Relaxed structures from a DFT study of As on Ga's site near the interface of HfO2 on GaAs(110)

They can include metastable forms and reference structures, such as a clean host or a free molecule. Learned potentials proposed many of the starting structures, and made any amorphous part.

A periodic cell (As49Ga47H4Hf39O78, charge -1, net moment 1 μB), relaxed in r2SCAN:
217
Lattice="11.3358 0 0 0 12.0234 0 -0.0142 0.5917 27.5038" pbc="T T T"
Ga 8.271 2.315 0.114
As 1.232 0.138 0.301
As 6.899 4.397 0.281
Ga 2.827 2.071 0.433
As 1.31 4.071 0.43
Ga 2.704 10.222 0.542
Ga 8.724 10.407 0.49
Ga 8.52 6.175 0.621
As 7.397 8.334 0.629
As 1.315 8.138 0.732
Ga 2.616 6.062 0.807
Ga 5.926 0.28 2.082
As 4.484 10.361 2.125
As 9.814 2.191 2.208
Ga 0.039 0.259 2.444
As 4.3 2.141 2.406
Ga 5.63 4.215 2.41
Ga 5.697 8.303 2.446
Ga 11.305 4.092 2.478
As 4.301 6.261 2.515
As 9.947 6.146 2.567
As 9.971 10.272 2.569
Ga 11.249 8.212 2.718
As 7.063 0.173 4.315
Ga 8.5 2.162 4.311
Ga 2.876 2.061 4.427
As 1.469 4.089 4.415
As 7.057 4.153 4.417
As 3.152 9.789 4.416
As 1.472 12.102 4.409
Ga 2.819 6.14 4.504
Ga 8.444 6.167 4.503
As 7.068 8.21 4.484
Ga 8.482 10.221 4.502
As 1.326 8.057 4.672
As 9.908 2.151 6.349
Ga 0.034 0.172 6.39
Ga 5.677 0.168 6.354
Ga 0.009 4.14 6.39
Ga 5.658 4.15 6.444
As 4.249 2.146 6.46
As 9.863 6.112 6.506
As 4.266 6.17 6.494
Ga 5.693 8.17 6.514
As 9.92 10.195 6.5
Ga 11.229 8.13 6.607
As 4.303 10.166 6.6
Ga 8.501 2.16 8.363
As 1.441 4.167 8.386
As 7.098 12.166 8.367
Ga 2.83 2.14 8.465
As 7.046 4.137 8.475
Ga 8.475 6.122 8.509
Ga 2.85 6.173 8.502
As 1.414 8.158 8.534
As 7.112 8.163 8.509
Ga 2.789 10.2 8.516
Ga 8.528 10.173 8.509
As 1.376 12.193 8.482
As 9.962 2.19 10.35
Ga 5.653 12.17 10.339
Ga 0.061 4.176 10.381
As 4.211 2.129 10.494
Ga 5.597 4.149 10.458
As 9.927 6.144 10.481
As 4.243 6.191 10.537
Ga 5.637 8.214 10.468
As 9.985 10.145 10.521
As 4.182 10.195 10.516
Ga 0.009 12.195 10.544
Ga 0.04 8.123 10.554
As 7.261 12.173 12.208
Ga 8.482 2.266 12.261
As 1.515 4.155 12.352
As 7.013 4.18 12.448
Ga 8.374 6.198 12.374
As 7.015 8.218 12.473
Ga 8.558 10.114 12.503
Ga 2.733 10.196 12.534
Ga 2.895 2.112 12.596
As 1.446 8.104 12.594
Ga 2.961 6.133 12.666
As 1.353 12.216 12.653
Ga 5.668 12.095 13.941
As 9.999 2.328 14.219
Ga 11.313 4.486 14.164
As 9.664 6.235 14.422
Ga 11.167 8.193 14.428
As 4.153 10.223 14.447
Ga 5.688 4.156 14.535
Ga 5.647 8.241 14.528
As 4.337 2.057 14.576
Ga 11.117 12.221 14.634
As 9.78 10.189 14.691
As 4.293 6.178 14.771
H 8.948 2.378 15.308
O 1.151 5.047 15.441
O 6.504 11.695 15.596
H 6.594 8.471 15.748
O 7.027 4.133 15.958
O 0.402 8.026 16.324
O 0.083 0.73 16.519
Hf 4.372 11.949 16.624
Hf 8.33 5.628 16.739
Hf 1.565 6.266 16.825
O 8.662 7.916 17.215
O 9.071 3.837 17.311
Hf 10.241 9.086 17.332
O 6.532 6.316 17.428
Hf 7.237 11.627 17.387
O 3.085 1.211 17.477
O 5.86 1.212 17.469
O 2.737 10.773 17.486
Hf 10.396 2.349 17.643
Hf 6.928 2.884 17.622
O 3.234 7.51 17.627
O 8.535 1.33 17.698
O 2.889 4.939 17.718
O 5.094 3.8 17.843
O 5.382 10.53 17.777
O 8.987 10.682 17.82
Hf 4.638 5.965 18.006
O 0.237 5.555 18.053
Hf 1.299 12.209 18.064
O 1.084 2.491 18.201
Hf 3.215 3.042 18.386
Hf 3.711 9.313 18.477
O 8.719 5.973 18.744
O 0.079 10.442 18.674
Hf 7.42 7.593 18.927
O 10.816 0.959 19.137
O 10.63 7.965 19.059
O 5.28 7.781 19.222
O 7.251 11.819 19.494
Hf 10.551 5.96 19.646
Hf 9.324 11.726 19.608
O 7.162 3.246 19.656
O 10.425 3.489 19.677
O 2.158 9.089 19.858
O 7.696 9.301 19.873
O 1.936 0.698 19.986
O 4.354 2.163 20.035
O 4.933 5.25 19.971
O 2.263 3.768 20.057
O 4.21 10.387 20.215
Hf 0.725 2.436 20.439
Hf 0.168 9.18 20.375
Hf 6.284 10.499 20.652
O 7.253 6.847 20.825
Hf 8.784 3.422 20.931
O 8.935 1.278 20.974
Hf 5.538 3.473 20.968
O 0.675 6.412 21.043
O 10.137 10.63 21.089
Hf 3.498 0.612 21.239
O 9.412 5.313 21.228
Hf 5.263 6.805 21.268
O 3.292 7.084 21.431
Hf 2.266 5.189 21.562
O 5.429 12.124 21.615
O 10.052 8.068 21.689
Hf 3.133 9.18 21.738
O 5.3 8.841 21.868
O 0.173 1.303 22.085
O 0.891 3.722 22.112
O 7.227 4.363 22.119
O 4.12 4.315 22.239
O 1.146 8.944 22.231
O 7.544 10.878 22.337
O 2.906 1.894 22.577
Hf 8.183 6.292 22.582
O 3.053 11.079 22.558
O 5.935 2.338 22.699
O 9.338 3.015 22.847
Hf 9.204 9.599 22.752
Hf 9.677 0.913 22.866
Hf 0.211 7.276 23.075
O 5.878 6.526 23.182
O 7.745 8.292 23.338
O 1.793 5.916 23.383
Hf 6.267 12.3 23.406
O 10.005 6.073 23.605
Hf 0.947 2.446 23.751
O 10.036 11.165 23.805
Hf 5.798 8.665 23.913
O 3.538 8.805 23.916
O 7.923 1.166 24.038
Hf 4.239 3.072 23.961
Hf 7.625 3.214 24.017
O 10.258 8.619 24.194
O 5.533 10.624 24.28
O 4.603 0.989 24.49
O 7.822 5.366 24.483
Hf 3.413 11.426 24.542
O 10.714 1.474 24.612
O 1.723 12.483 24.657
O 2.438 3.241 24.826
O 4.023 5.065 24.796
O 0.201 4.244 24.882
O 5.938 3.553 25.009
Hf 5.835 5.704 25.221
O 0.889 7.298 25.168
Hf 2.048 5.275 25.299
O 0.964 9.899 25.316
Hf 9.842 5.122 25.374
Hf 11.315 11.701 25.412
O 5.681 7.645 25.565
Hf 2.56 8.56 25.657
O 8.844 3.416 25.759
Hf 10.744 8.606 26.106
O 3.418 10.337 26.256
O 3.116 6.795 26.425
O 9.772 6.801 26.567
O 10.037 10.463 26.603
H 3.867 2.649 26.778
H 6.48 8.907 26.94
As 7.133 0.769 27.424

A periodic cell (As49Ga47H4Hf39O78, charge +2), relaxed in HSE06:
217
Lattice="11.3358 0 0 0 12.0234 0 -0.0142 0.5917 27.5038" pbc="T T T"
As 7.028 0.094 0.012
Ga 8.195 2.269 0.068
As 1.264 0.117 0.291
As 6.912 4.375 0.284
Ga 2.852 2.048 0.422
As 1.353 4.024 0.44
Ga 8.689 10.357 0.447
Ga 2.597 10.133 0.542
Ga 8.526 6.155 0.629
As 1.29 8.053 0.728
As 7.321 8.306 0.654
Ga 2.644 6.013 0.782
Ga 5.899 0.245 2.233
As 9.829 2.169 2.189
Ga 0.011 0.206 2.354
As 4.322 2.131 2.408
Ga -0.002 4.073 2.442
Ga 5.71 4.172 2.409
As 4.322 10.234 2.368
As 4.342 6.19 2.487
Ga 5.733 8.193 2.531
As 9.945 10.25 2.546
As 9.981 6.131 2.573
Ga 11.243 8.218 2.665
Ga 8.557 2.163 4.302
As 1.445 0.221 4.444
As 7.117 0.175 4.364
As 1.469 4.139 4.412
As 7.106 4.141 4.428
As 2.879 10.219 4.414
Ga 3.004 2.189 4.45
Ga 2.938 6.137 4.484
Ga 8.504 6.139 4.507
As 7.139 8.188 4.505
Ga 8.516 10.218 4.513
As 1.464 8.174 4.568
As 9.965 2.175 6.328
Ga 5.723 0.23 6.36
Ga 0.061 4.171 6.42
Ga 0.021 0.163 6.531
As 4.288 2.186 6.503
Ga 5.727 4.17 6.46
As 4.293 6.166 6.506
As 9.971 6.178 6.457
Ga 5.705 8.154 6.467
As 4.272 10.215 6.454
As 9.94 10.199 6.504
Ga 0.01 8.215 6.605
Ga 8.535 2.174 8.357
As 1.47 4.188 8.401
As 7.112 12.177 8.371
As 1.414 0.198 8.53
Ga 2.86 2.177 8.51
As 7.121 4.179 8.456
Ga 2.885 6.179 8.53
Ga 8.529 6.196 8.466
As 1.456 8.168 8.545
As 7.093 8.211 8.478
Ga 2.784 10.213 8.501
Ga 8.545 10.189 8.532
As 9.977 2.207 10.337
Ga 0.063 4.204 10.385
Ga 5.682 12.203 10.363
As 4.252 2.163 10.503
Ga 5.648 4.181 10.457
As 4.274 6.206 10.537
As 9.932 6.178 10.46
Ga 5.65 8.232 10.472
As 4.217 10.224 10.466
As 9.999 10.163 10.522
Ga 0.048 8.143 10.569
Ga 0.012 12.215 10.588
As 7.292 12.192 12.206
Ga 8.496 2.29 12.261
As 1.525 4.177 12.335
As 7.032 4.201 12.45
Ga 8.383 6.22 12.37
As 7.029 8.237 12.459
Ga 8.57 10.126 12.516
Ga 2.728 10.216 12.507
Ga 2.905 2.14 12.603
As 1.461 8.118 12.58
Ga 2.972 6.145 12.67
As 1.364 12.24 12.658
Ga 5.681 12.114 13.931
As 10.02 2.357 14.197
Ga -0.008 4.515 14.157
As 9.672 6.255 14.406
Ga 11.178 8.208 14.429
As 4.168 10.241 14.397
Ga 5.689 4.171 14.541
Ga 5.647 8.254 14.514
As 4.35 2.07 14.563
Ga 11.11 12.246 14.645
As 9.792 10.204 14.676
As 4.299 6.194 14.753
H 8.969 2.428 15.284
O 1.166 5.085 15.418
O 6.467 11.696 15.599
H 6.616 8.478 15.72
O 7.01 4.14 15.961
O 0.398 8.04 16.311
O 0.072 0.748 16.512
Hf 4.363 11.955 16.62
Hf 8.318 5.632 16.738
Hf 1.563 6.276 16.828
O 8.655 7.899 17.209
O 9.044 3.831 17.311
Hf 10.229 9.075 17.334
O 6.523 6.315 17.438
Hf 7.224 11.627 17.383
O 3.073 1.219 17.462
O 5.85 1.21 17.468
O 2.729 10.782 17.476
Hf 6.917 2.881 17.625
O 3.234 7.508 17.63
O 8.527 1.324 17.693
Hf 10.379 2.352 17.651
O 2.887 4.938 17.703
O 5.362 10.532 17.773
O 8.966 10.666 17.807
O 5.087 3.802 17.868
O 0.227 5.561 18.042
Hf 4.63 5.958 18.015
Hf 1.293 12.224 18.058
O 1.074 2.482 18.206
Hf 3.199 3.044 18.382
Hf 3.693 9.321 18.47
O 8.713 5.968 18.741
O 0.045 10.447 18.677
Hf 7.418 7.584 18.925
O 10.811 0.961 19.131
O 10.629 7.959 19.055
O 5.27 7.771 19.236
O 7.255 11.803 19.485
Hf 10.542 5.948 19.638
Hf 9.327 11.715 19.586
O 7.148 3.233 19.663
O 10.413 3.481 19.673
O 2.145 9.097 19.862
O 7.672 9.286 19.884
O 1.928 0.697 19.986
O 4.327 2.16 20.049
O 2.239 3.77 20.047
O 4.889 5.248 19.993
O 4.196 10.381 20.215
Hf 0.714 2.427 20.432
Hf 0.155 9.182 20.368
Hf 6.269 10.498 20.638
O 7.24 6.828 20.823
Hf 8.77 3.406 20.923
O 8.934 1.267 20.974
Hf 5.516 3.472 20.962
O 0.662 6.384 21.048
O 10.113 10.618 21.081
Hf 3.487 0.602 21.24
O 9.398 5.296 21.226
Hf 5.251 6.829 21.244
O 3.281 7.084 21.459
Hf 2.268 5.17 21.558
O 5.42 12.122 21.609
O 10.047 8.057 21.676
Hf 3.112 9.179 21.733
O 5.277 8.847 21.883
O 0.158 1.296 22.086
O 0.905 3.698 22.122
O 7.207 4.339 22.113
O 1.132 8.932 22.23
O 4.095 4.271 22.252
O 7.515 10.852 22.344
O 2.886 1.864 22.606
Hf 8.168 6.264 22.569
O 3.059 11.072 22.57
O 5.925 2.325 22.72
Hf 9.185 9.588 22.724
Hf 9.661 0.916 22.861
O 9.304 3 22.856
Hf 0.191 7.252 23.039
O 5.863 6.521 23.176
O 7.742 8.27 23.33
O 1.77 5.906 23.378
Hf 6.255 12.275 23.398
O 9.979 6.07 23.618
Hf 0.959 2.408 23.737
O 10.026 11.152 23.791
Hf 5.814 8.665 23.903
O 7.903 1.143 24.048
Hf 4.216 3.04 23.963
Hf 7.57 3.185 23.987
O 3.529 8.859 23.951
O 10.244 8.61 24.173
O 5.539 10.613 24.318
O 4.59 0.954 24.493
O 7.803 5.318 24.47
O 10.72 1.451 24.612
Hf 3.425 11.377 24.554
O 1.716 12.419 24.682
O 3.992 5.05 24.779
O 2.419 3.218 24.853
O 0.176 4.24 24.91
O 5.909 3.551 25.021
Hf 5.804 5.697 25.159
O 0.877 7.285 25.17
Hf 2.02 5.253 25.268
Hf 9.799 5.091 25.359
O 0.95 9.866 25.361
Hf 11.29 11.668 25.371
O 5.694 7.634 25.555
Hf 2.548 8.537 25.649
O 8.802 3.372 25.792
Hf 10.728 8.568 26.058
O 3.406 10.308 26.335
O 3.104 6.775 26.425
O 9.733 6.778 26.573
O 9.995 10.428 26.6
H 3.922 2.591 26.801
H 6.402 8.793 26.966

A periodic cell (As49Ga47H4Hf39O78, charge +1, net moment 1 μB), relaxed in HSE06:
217
Lattice="11.3358 0 0 0 12.0234 0 -0.0142 0.5917 27.5038" pbc="T T T"
Ga 8.23 2.277 0.08
As 1.265 0.11 0.302
As 6.914 4.372 0.284
Ga 2.845 2.049 0.43
As 1.344 4.034 0.439
Ga 2.659 10.152 0.543
Ga 8.709 10.367 0.458
Ga 8.534 6.148 0.624
As 7.363 8.301 0.637
As 1.306 8.08 0.731
Ga 2.638 6.026 0.788
Ga 5.917 0.237 2.173
As 9.825 2.172 2.197
As 4.423 10.26 2.25
Ga 0.015 0.213 2.38
As 4.32 2.12 2.408
Ga 5.683 4.177 2.408
Ga 11.327 4.075 2.453
As 4.333 6.209 2.495
Ga 5.741 8.216 2.487
As 9.97 6.129 2.572
As 9.956 10.245 2.555
Ga 11.251 8.203 2.686
As 7.096 0.171 4.346
Ga 8.534 2.159 4.306
Ga 2.97 2.167 4.447
As 1.469 4.135 4.413
As 7.088 4.143 4.424
As 2.863 10.208 4.393
As 1.404 0.245 4.464
Ga 8.483 6.145 4.507
Ga 2.897 6.151 4.489
As 7.116 8.192 4.495
Ga 8.503 10.219 4.51
As 1.409 8.136 4.611
As 9.931 2.178 6.344
Ga 5.701 0.202 6.356
Ga 0.04 4.165 6.412
Ga -0.002 0.175 6.518
As 4.276 2.173 6.494
Ga 5.702 4.166 6.455
As 4.279 6.168 6.501
As 9.925 6.155 6.478
Ga 5.68 8.172 6.466
As 4.252 10.21 6.479
As 9.929 10.193 6.504
Ga 11.305 8.179 6.605
Ga 8.51 2.176 8.364
As 1.457 4.184 8.397
As 7.101 12.176 8.367
As 1.399 0.19 8.524
Ga 2.845 2.168 8.497
As 7.085 4.171 8.467
Ga 2.869 6.18 8.52
Ga 8.496 6.179 8.478
As 1.438 8.166 8.542
As 7.08 8.205 8.475
Ga 2.786 10.209 8.498
Ga 8.531 10.185 8.524
As 9.966 2.204 10.341
Ga 0.054 4.199 10.382
Ga 5.667 12.193 10.354
As 4.234 2.153 10.502
Ga 5.623 4.174 10.461
As 4.258 6.205 10.537
As 9.921 6.172 10.463
Ga 5.638 8.231 10.466
As 4.197 10.218 10.481
As 9.988 10.158 10.521
Ga 0.041 8.139 10.563
Ga 0.004 12.21 10.579
As 7.28 12.186 12.204
Ga 8.486 2.285 12.261
As 1.517 4.172 12.338
Ga 8.375 6.215 12.37
As 7.02 4.197 12.451
As 7.018 8.232 12.459
Ga 8.562 10.122 12.512
Ga 2.725 10.213 12.514
Ga 2.897 2.133 12.601
As 1.451 8.115 12.584
Ga 2.963 6.143 12.667
As 1.354 12.235 12.659
Ga 5.676 12.107 13.933
As 10.009 2.35 14.203
Ga 11.32 4.507 14.159
As 9.667 6.251 14.409
Ga 11.173 8.205 14.429
As 4.161 10.238 14.411
Ga 5.686 4.166 14.542
Ga 5.641 8.25 14.515
As 4.345 2.064 14.565
Ga 11.11 12.241 14.644
As 9.786 10.201 14.681
As 4.291 6.19 14.757
H 8.96 2.417 15.292
O 1.153 5.07 15.431
O 6.472 11.696 15.601
H 6.608 8.47 15.724
O 7.012 4.138 15.964
O 0.399 8.035 16.314
O 0.077 0.747 16.514
Hf 4.367 11.954 16.621
Hf 8.321 5.629 16.737
Hf 1.568 6.272 16.825
O 8.657 7.904 17.211
O 9.051 3.83 17.31
Hf 10.232 9.078 17.334
O 6.528 6.314 17.437
Hf 7.228 11.626 17.385
O 3.078 1.218 17.466
O 5.856 1.209 17.47
O 2.734 10.781 17.481
Hf 10.385 2.35 17.65
Hf 6.922 2.88 17.627
O 3.238 7.508 17.632
O 8.531 1.325 17.696
O 2.893 4.937 17.704
O 5.368 10.532 17.773
O 8.973 10.669 17.811
O 5.092 3.8 17.866
Hf 4.635 5.958 18.015
O 0.241 5.566 18.053
Hf 1.297 12.222 18.06
O 1.079 2.483 18.206
Hf 3.205 3.044 18.384
Hf 3.7 9.319 18.472
O 8.719 5.969 18.738
O 0.054 10.446 18.676
Hf 7.422 7.584 18.924
O 10.816 0.96 19.131
O 10.629 7.963 19.058
O 5.275 7.769 19.232
O 7.258 11.804 19.488
Hf 10.548 5.954 19.642
Hf 9.329 11.719 19.592
O 7.155 3.234 19.663
O 10.418 3.481 19.674
O 2.151 9.097 19.862
O 7.676 9.287 19.878
O 1.934 0.699 19.986
O 4.336 2.161 20.047
O 2.248 3.77 20.049
O 4.904 5.247 19.989
O 4.206 10.378 20.215
Hf 0.72 2.429 20.434
Hf 0.161 9.184 20.371
Hf 6.277 10.496 20.644
O 7.247 6.831 20.823
Hf 8.777 3.409 20.926
O 8.941 1.269 20.975
Hf 5.525 3.471 20.966
O 0.668 6.388 21.05
O 10.121 10.62 21.083
Hf 3.494 0.604 21.24
O 9.402 5.3 21.224
Hf 5.259 6.823 21.249
O 3.289 7.082 21.45
Hf 2.272 5.173 21.561
O 5.425 12.121 21.611
O 10.056 8.063 21.68
Hf 3.121 9.177 21.735
O 5.286 8.843 21.878
O 0.167 1.299 22.086
O 0.91 3.701 22.119
O 7.217 4.343 22.115
O 4.105 4.279 22.25
O 1.14 8.933 22.228
O 7.526 10.857 22.342
O 2.898 1.868 22.601
Hf 8.174 6.269 22.573
O 3.059 11.072 22.563
O 5.934 2.328 22.715
Hf 9.196 9.589 22.735
Hf 9.672 0.915 22.864
O 9.317 3.003 22.853
Hf 0.201 7.258 23.049
O 5.874 6.521 23.175
O 7.746 8.276 23.33
O 1.782 5.909 23.38
Hf 6.264 12.281 23.4
O 9.989 6.07 23.611
Hf 0.964 2.414 23.741
O 10.033 11.155 23.795
Hf 5.812 8.663 23.905
O 3.535 8.844 23.939
O 7.914 1.149 24.043
Hf 4.228 3.045 23.964
Hf 7.591 3.191 23.997
O 10.251 8.61 24.181
O 5.541 10.614 24.303
O 4.601 0.961 24.491
O 7.813 5.328 24.473
Hf 3.428 11.388 24.547
O 10.727 1.454 24.611
O 1.723 12.434 24.677
O 2.43 3.223 24.845
O 4.007 5.051 24.785
O 0.19 4.24 24.899
O 5.922 3.551 25.016
Hf 5.817 5.696 25.176
O 0.884 7.287 25.168
Hf 2.033 5.257 25.277
O 0.957 9.871 25.346
Hf 9.819 5.098 25.36
Hf 11.304 11.673 25.384
O 5.693 7.634 25.555
Hf 2.554 8.541 25.651
O 8.822 3.386 25.782
Hf 10.739 8.575 26.073
O 3.414 10.315 26.302
O 3.108 6.778 26.423
O 9.754 6.777 26.57
O 10.016 10.435 26.599
H 3.906 2.604 26.796
H 6.44 8.816 26.952
As 7.067 0.71 27.478

A periodic cell (As49Ga47H4Hf39O78), relaxed in HSE06:
217
Lattice="11.3358 0 0 0 12.0234 0 -0.0142 0.5917 27.5038" pbc="T T T"
Ga 8.268 2.289 0.094
As 1.268 0.106 0.309
As 6.918 4.374 0.284
Ga 2.839 2.054 0.437
As 1.333 4.047 0.436
Ga 2.725 10.177 0.545
Ga 8.729 10.38 0.469
Ga 8.54 6.15 0.62
As 7.397 8.305 0.624
As 1.321 8.11 0.735
Ga 2.631 6.041 0.796
Ga 5.939 0.235 2.105
As 9.828 2.174 2.209
As 4.488 10.303 2.179
Ga 0.022 0.215 2.4
As 4.322 2.114 2.404
Ga 5.656 4.19 2.406
Ga 5.736 8.259 2.444
Ga 11.321 4.08 2.465
As 4.324 6.236 2.503
As 9.961 6.129 2.571
As 9.966 10.241 2.565
Ga 11.26 8.191 2.711
As 7.076 0.169 4.323
Ga 8.514 2.156 4.31
Ga 2.944 2.141 4.44
As 1.473 4.127 4.414
As 7.07 4.144 4.419
As 2.847 10.181 4.381
As 1.381 0.245 4.478
Ga 2.856 6.165 4.494
Ga 8.46 6.153 4.505
As 7.092 8.198 4.481
Ga 8.489 10.22 4.507
As 1.355 8.107 4.661
Ga 5.681 0.176 6.348
As 9.904 2.175 6.356
Ga 0.022 4.155 6.402
Ga 5.679 4.162 6.45
Ga 11.315 0.177 6.504
As 4.266 2.16 6.485
As 9.877 6.125 6.499
As 4.267 6.169 6.497
Ga 5.659 8.186 6.465
As 4.233 10.204 6.504
As 9.916 10.183 6.506
Ga 11.256 8.136 6.612
Ga 8.489 2.174 8.37
As 1.444 4.178 8.393
As 7.09 12.172 8.364
Ga 2.832 2.157 8.484
As 7.051 4.158 8.478
Ga 2.853 6.179 8.511
Ga 8.462 6.157 8.492
As 1.418 8.162 8.54
As 7.068 8.195 8.474
Ga 2.786 10.201 8.499
Ga 8.517 10.179 8.516
As 1.385 12.203 8.519
As 9.955 2.199 10.346
Ga 5.654 12.18 10.345
Ga 0.046 4.192 10.379
As 4.215 2.14 10.501
Ga 5.598 4.163 10.466
As 4.242 6.201 10.538
As 9.911 6.163 10.467
Ga 5.627 8.227 10.462
As 4.179 10.209 10.498
As 9.978 10.151 10.52
Ga 0.034 8.132 10.56
Ga -0.003 12.204 10.571
As 7.269 12.179 12.202
Ga 8.476 2.277 12.262
As 1.508 4.165 12.342
Ga 8.367 6.208 12.371
As 7.009 4.19 12.453
As 7.009 8.225 12.461
Ga 8.555 10.115 12.508
Ga 2.722 10.207 12.524
Ga 2.888 2.123 12.6
As 1.442 8.111 12.589
Ga 2.954 6.138 12.665
As 1.345 12.227 12.662
Ga 5.673 12.098 13.935
As 9.998 2.342 14.21
Ga 11.313 4.499 14.162
As 9.662 6.247 14.412
Ga 11.169 8.201 14.432
As 4.154 10.233 14.426
Ga 5.683 4.16 14.544
Ga 5.636 8.244 14.516
As 4.341 2.057 14.567
Ga 11.108 12.236 14.643
As 9.779 10.197 14.686
As 4.283 6.183 14.761
H 8.952 2.406 15.302
O 1.14 5.055 15.444
O 6.476 11.695 15.603
H 6.601 8.46 15.729
O 7.015 4.135 15.967
O 0.4 8.031 16.318
O 0.081 0.745 16.516
Hf 4.371 11.953 16.622
Hf 8.324 5.626 16.737
Hf 1.573 6.269 16.823
O 8.659 7.909 17.213
O 9.058 3.83 17.31
Hf 10.235 9.08 17.335
O 6.532 6.313 17.437
Hf 7.231 11.624 17.388
O 3.082 1.217 17.47
O 5.862 1.209 17.472
O 2.738 10.781 17.486
Hf 10.391 2.349 17.65
Hf 6.926 2.879 17.63
O 3.241 7.507 17.633
O 8.535 1.325 17.7
O 2.897 4.936 17.705
O 5.373 10.531 17.774
O 8.979 10.674 17.816
O 5.096 3.799 17.864
Hf 4.639 5.959 18.015
O 0.253 5.571 18.064
Hf 1.301 12.221 18.062
O 1.083 2.485 18.206
Hf 3.211 3.043 18.386
Hf 3.706 9.317 18.475
O 8.725 5.971 18.736
O 0.063 10.446 18.674
Hf 7.424 7.584 18.924
O 10.821 0.96 19.133
O 10.629 7.968 19.061
O 5.28 7.769 19.229
O 7.259 11.805 19.49
Hf 10.552 5.961 19.646
Hf 9.33 11.724 19.598
O 7.161 3.236 19.664
O 10.424 3.482 19.674
O 2.156 9.098 19.862
O 7.679 9.289 19.873
O 1.941 0.702 19.985
O 4.345 2.163 20.045
O 4.918 5.247 19.985
O 2.256 3.771 20.05
O 4.215 10.375 20.215
Hf 0.726 2.433 20.435
Hf 0.166 9.186 20.374
Hf 6.284 10.494 20.651
O 7.253 6.834 20.822
Hf 8.784 3.413 20.929
O 8.946 1.272 20.975
Hf 5.533 3.471 20.97
O 0.673 6.392 21.052
O 10.128 10.624 21.084
Hf 3.501 0.608 21.24
O 9.406 5.305 21.223
Hf 5.266 6.818 21.255
O 3.295 7.081 21.44
Hf 2.274 5.177 21.565
O 5.43 12.12 21.613
O 10.063 8.069 21.684
Hf 3.129 9.175 21.737
O 5.295 8.84 21.874
O 0.176 1.302 22.084
O 0.913 3.704 22.116
O 7.226 4.347 22.117
O 4.115 4.289 22.248
O 1.147 8.936 22.227
O 7.537 10.863 22.34
O 2.909 1.874 22.595
Hf 8.179 6.276 22.577
O 3.06 11.073 22.556
O 5.939 2.33 22.709
Hf 9.205 9.592 22.745
O 9.33 3.006 22.849
Hf 9.683 0.914 22.867
Hf 0.209 7.265 23.06
O 5.883 6.523 23.176
O 7.749 8.282 23.33
O 1.793 5.913 23.382
Hf 6.272 12.288 23.401
O 9.998 6.072 23.604
Hf 0.968 2.422 23.745
O 10.039 11.159 23.799
Hf 5.808 8.66 23.908
O 3.541 8.83 23.928
O 7.925 1.155 24.036
Hf 4.24 3.052 23.966
Hf 7.613 3.199 24.008
O 10.257 8.611 24.187
O 5.543 10.617 24.287
O 4.611 0.969 24.488
O 7.822 5.341 24.475
Hf 3.43 11.4 24.54
O 10.732 1.458 24.609
O 1.73 12.449 24.67
O 2.44 3.23 24.836
O 4.021 5.052 24.792
O 0.204 4.241 24.888
O 5.937 3.551 25.011
Hf 5.831 5.695 25.196
O 0.89 7.29 25.166
Hf 2.046 5.262 25.286
O 0.963 9.877 25.331
Hf 9.839 5.108 25.36
Hf 11.317 11.68 25.397
O 5.695 7.634 25.556
Hf 2.558 8.547 25.655
O 8.842 3.402 25.769
Hf 10.748 8.584 26.088
O 3.421 10.32 26.27
O 3.113 6.782 26.421
O 9.774 6.779 26.567
O 10.037 10.443 26.6
H 3.891 2.62 26.79
H 6.479 8.846 26.937
As 7.125 0.737 27.437
